{"compound": "α-cristobalite SiO2(101) with a single-silanol density of 4.9 nm⁻²", "system": "band of the bend of CH bonded to two C and Ru (the 2nd highest in wavenumber of 6 such; one mode per cell) at the reacting site before the step O-Ru(C5H5)(CO)2* + H2O → O-Ru(OH)(CO)2* + CpH (earlier: RuCpEt(CO)2 binds at O-H and loses Et as C2H6), 1.6 nm² per periodic cell", "method": "DFT-PBEsol", "remark": "such values missed their lab check in r2SCAN+rVV10", "harmonic normal-mode frequency [cm^-1]": 1225}
{"compound": "cubic Sc2O3", "space_group": "Ia-3", "system": "vacancy of Sc next to interstitial H, charge -2, C1 symmetry, local vibrational mode: the 3rd highest of 3, a bend or wag of H across its bond to O", "method": "DFT-r2SCAN", "mode frequency (harmonic) [cm^-1]": 755, "ω_harm (¹⁶O→¹⁸O, one O at 0.98 Å from defect H) [cm^-1]": 752}
{"compound": "cubic Y2O3", "space_group": "Ia-3", "system": "Al on Y's site, charge +2, C2 symmetry, local vibrational mode: the highest of 2, mainly a stretch of O-Al", "method": "HSE06 at r2SCAN's lattice", "remark": "its lab check passed, but had no case like this; may lie within the host's longitudinal optical band", "mode frequency (harmonic) [cm^-1]": 647}
{"compound": "bare silicon (001) surface with a 2×1 reconstruction", "system": "band of the antisymmetric Ge-H stretch of GeH2 bonded to two Ge (mixed with the Ge-H stretch of GeH2 bonded to Ge; one mode per cell) at the reacting site after the step Ge2H6(g) → Ge2H5* + H* (at the two atoms of one dimer (bare Ge and bare Ge)), 2.4 nm² per periodic cell", "method": "rev-vdW-DF2", "remark": "the product may have lower forms", "harmonic normal-mode frequency [cm^-1]": 2043}
{"compound": "2H-WSe2", "space_group": "P63/mmc", "system": "Cl on Se's site next to interstitial H, 2H polytype, at the measured lattice, charge -1, Cs symmetry, local vibrational mode: the 3rd highest of 3", "method": "RPBE", "mode frequency (harmonic) [cm^-1]": 761}
{"compound": "OH-terminated amorphous InGaZnO4 (6.9 OH nm⁻²)", "system": "band of the bend of OH bonded to Ga (the lower in wavenumber of 2 such; one mode per cell) at the reacting site after the step O-ZrCl3* + H2O → O-ZrCl2(OH)* + HCl (earlier: ZrCl4 binds at O-H and loses Cl as HCl), 1.2 nm² per periodic cell", "method": "DFT-PBEsol", "remark": "such values missed their lab check in r2SCAN+rVV10; one small patch, and a learned potential made the glass; other bonds also changed, which the equation doesn't show; the product may have lower forms", "harmonic normal-mode frequency [cm^-1]": 807}
{"compound": "hydroxylated m-HfO2(-111) (2.3 terminal OH and 2.3 μ-OH per nm²)", "system": "band of the bend of OH bonded to Al and Hf (the higher in wavenumber of 2 such; one mode per cell) at the reacting site after the step O-H* + AlMe3 → O-AlMe2* + CH4, 1.3 nm² per periodic cell", "method": "rev-vdW-DF2", "remark": "such values missed their lab check in r2SCAN+rVV10; the product may have lower forms", "harmonic normal-mode frequency [cm^-1]": 947}
{"compound": "Mo(110) with O occupying threefold hollows at half-monolayer coverage, (2×1)", "system": "band of the in-plane vibration of H bonded to three Mo (the lower in wavenumber of 2 such; one mode per cell) at the reacting site after the step H2S → SH* + H* (H2S dissociates at a bond to H), 1.1 nm² per periodic cell", "method": "rev-vdW-DF2", "remark": "such values missed their lab check in r2SCAN+rVV10; the product may have lower forms", "harmonic normal-mode frequency [cm^-1]": 688}